With PBEsol, we obtain for TlAuO2 (R-3m) a net magnetic moment μ of 0.00 μB per atom.
Calculations on K2MoF5 (Pnma) with r²SCAN+rVV10 yield a net magnetic moment μ of 0.00 μB per atom.
Calculations on lithium cobalt niobium oxide (Li24CoNb7O32) (Cm) with HSEsol (remark: the magnetic order is undecided) yield a net magnetic moment μ of 0.03 μB per atom.
With r²SCAN, we obtain for Nb2Tc (I4/mmm) a net magnetic moment μ of 0.00 μB per atom.
With r²SCAN, we obtain for Tm3Mg2Pd3 (P63/mcm) (remark: 4f moments left out) a net magnetic moment μ of 0.00 μB per atom.
Calculations on ordered K1.5Na0.5Se (P2_1/m) with r²SCAN+rVV10 yield a net magnetic moment μ of 0.00 μB per atom.
With r²SCAN, we obtain for Zr16SiAs15 (Im-3m) a net magnetic moment μ of 0.00 μB per atom.
Calculations on the La-Ag-Al compound La2Ag5Al5 (Pmmm) with r²SCAN yield a net magnetic moment μ of 0.00 μB per atom.